Calculated properties

With r²SCAN+rVV10+SOC, we obtain for La4Ag2O [I4/mmm] a density of states within about 0.4 eV of the Fermi level of 0.838 states/eV per atom. Calculations on TiVPd4 [C2/m] with HISS yield a density of states within about 0.4 eV of the Fermi level of 0.515 states/eV per atom. With DFT (LDA), we obtain for CrMn3S6 [R-3] a density of states within about 0.4 eV of the Fermi level of 0.736 states/eV per atom, a spin polarisation near the Fermi level of -5.05 % and a largest spin moment on one atom of 3.399 μB. With r²SCAN+rVV10, we obtain for a Hf_Ti center in TiVMo2O6 [R3] (1 in 4) (remark: doubtful: the cells may differ in a second way, such as a distortion that only some of them made, so their differences needn't come from the stated change) a density of states within about 0.4 eV of the Fermi level of 0.154 states/eV per atom and a spin polarisation near the Fermi level of 10.71 %. With rev-vdW-DF2, we obtain for a neutral As vacancy in Sb3AsTe3 [C2/m] (42-atom cell) a density of states within about 0.4 eV of the Fermi level of 0.261 states/eV per atom. Calculations on Ga4Al2PBi5 [R3] with DFT (r2SCAN) yield a density of states within about 0.4 eV of the Fermi level of 0.062 states/eV per atom. Calculations on an O_C center in Ti3AuC [Pm-3m] (1 in 8) with DFT (r2SCAN) yield a density of states within about 0.4 eV of the Fermi level of 0.643 states/eV per atom. Calculations on antiperovskite Sc3InN [Pm-3m] with TM yield a density of states within about 0.4 eV of the Fermi level of 0.471 states/eV per atom. With DFT (r2SCAN), we obtain for an I_Te center (site 1 of 2) in Y6ZnTe3S2 [C2/m] (1 in 9) a density of states within about 0.4 eV of the Fermi level of 0.402 states/eV per atom. Calculations on Cu substituting for Rh in Mg3TiRh4 [P4/mmm] (1 in 16) with DFT-PBEsol yield a density of states within about 0.4 eV of the Fermi level of 0.351 states/eV per atom. Calculations on an Ag_Cu⁰ center in Pd3AgCu2 [P4/mmm] (24-atom cell) with r²SCAN+SOC yield a density of states within about 0.4 eV of the Fermi level of 0.895 states/eV per atom. Calculations on Fe2Al [I41/amd] with DFT-PBEsol yield a density of states within about 0.4 eV of the Fermi level of 0.856 states/eV per atom, a spin polarisation near the Fermi level of -45.93 % and a largest spin moment on one atom of 2.217 μB. Calculations on a P_C center (site 3 of 7) in Hf2Ta3V2C7 [R3m] (4.76% P) with DFT (r2SCAN) yield a density of states within about 0.4 eV of the Fermi level of 0.315 states/eV per atom. With DFT (LDA), we obtain for HfIrSn [Pnma] a density of states within about 0.4 eV of the Fermi level of 0.475 states/eV per atom. With hybrid DFT (HSE06), we obtain for Sr2TaNb4CO8 [Imma] (close pair) a density of states within about 0.4 eV of the Fermi level of 0.158 states/eV per atom. With hybrid DFT (HSE06), we obtain for Y5Ir2Pb [Fmmm] a density of states within about 0.4 eV of the Fermi level of 0.755 states/eV per atom.